YMnCoSi2 (P4/nmm) was studied in r2SCAN, where its G equals 91 GPa and its modulus of elasticity equals 218 GPa. Ti3ZnC2 MAX phase was studied in PBEsol, where its G equals 89.3 GPa and its modulus of elasticity equals 225 GPa. magnesium tellurite (R-3) was studied in r2SCAN+rVV10, where its G equals 29 GPa and its modulus of elasticity equals 69 GPa. magnesium metasilicate (C2/m) was studied in r2SCAN, where its G equals 92 GPa and its modulus of elasticity equals 227 GPa. As measured, MgSiO3 (bridgmanite, Pnma) has a shear modulus of 184.2 GPa. As measured, MgSiO3 (phase not stated) has a Young's modulus of 90 GPa (ceramic). La6Gd2O11 (Pm) was studied in r2SCAN, where its G equals 36 GPa and its modulus of elasticity equals 97 GPa. zinc thioaluminate (P21) was studied in r2SCAN, where its G equals 13 GPa and its modulus of elasticity equals 32 GPa. Within r2SCAN, GaSnO2 (R-3m) is found to have a G of 62 GPa and a modulus of elasticity of 163 GPa. Within r2SCAN, Li2Mn5Al3 (R-3m) is found to have a G of 53 GPa and a modulus of elasticity of 126 GPa. Within PBEsol, MgTi2VN4 (R-3m) is found to have a G of 176 GPa and a modulus of elasticity of 431 GPa. Within r2SCAN, MnAlB (Cmcm) is found to have a G of 106 GPa and a modulus of elasticity of 249 GPa. Fe3Co2Ni (P4/mmm) was studied in r2SCAN, where its G equals 71 GPa and its modulus of elasticity equals 189 GPa. Within r2SCAN+rVV10, ZrSn2O4 (C2/m) is found to have a G of 31 GPa and a modulus of elasticity of 74 GPa. Within r2SCAN+U, Li13Mn17O40 (P-1) is found to have a G of 63 GPa and a modulus of elasticity of 161 GPa. Within r2SCAN, Li5Sc6Cu6BeGa4Al (P1) is found to have a G of 54 GPa and a modulus of elasticity of 134 GPa. V2Ru3Si (P-3m1) was studied in r2SCAN, where its G equals 131 GPa and its modulus of elasticity equals 338 GPa. weberite-type calcium pyroantimonate was studied in r2SCAN, where its G equals 96 GPa and its modulus of elasticity equals 240 GPa. Within r2SCAN, Ni7Fe10O24 (P-1) is found to have a G of 60 GPa and a modulus of elasticity of 163 GPa. TiMn2GaC2 (P63/mmc) was studied in r2SCAN, where its G equals 116 GPa and its modulus of elasticity equals 282 GPa. LaRhAl4Si2 (I4mm) was studied in r2SCAN, where its G equals 57 GPa and its modulus of elasticity equals 143 GPa. Sr3MnO4 (Pca21) was studied in r2SCAN, where its G equals 50 GPa and its modulus of elasticity equals 126 GPa. Within r2SCAN+rVV10, NbV7Te8 (C2/m) is found to have a G of 46 GPa and a modulus of elasticity of 114 GPa. LiFeAlH6 (P31c) was studied in r2SCAN, where its G equals 33 GPa and its modulus of elasticity equals 81 GPa. CaLaMo2O7 (C2/c) was studied in r2SCAN+U, where its G equals 88 GPa and its modulus of elasticity equals 226 GPa. Within r2SCAN, RbSrSi2NH6F22 (P1) is found to have a G of 5 GPa and a modulus of elasticity of 13 GPa. Within r2SCAN+U, SrFe4V2O12 (R-3) is found to have a G of 40 GPa and a modulus of elasticity of 108 GPa. Cr2P (Pnma) was studied in r2SCAN, where its G equals 80 GPa and its modulus of elasticity equals 189 GPa. Within r2SCAN+U, TiVO4 (P2/m) is found to have a G of 58 GPa and a modulus of elasticity of 158 GPa. CdGaTe2I (Cm) was studied in r2SCAN+rVV10, where its G equals 13 GPa and its modulus of elasticity equals 32 GPa. CuZnGaS3 (P21) was studied in r2SCAN, where its G equals 38 GPa and its modulus of elasticity equals 98 GPa. CoAl2 (Pnma) was studied in r2SCAN, where its G equals 83 GPa and its modulus of elasticity equals 209 GPa. CrFe3Al8 (P42/mnm) was studied in r2SCAN, where its G equals 108 GPa and its modulus of elasticity equals 249 GPa. Fr3KPt2BiSb3 (Pmn21) was studied in r2SCAN+rVV10, where its G equals 9 GPa and its modulus of elasticity equals 23 GPa.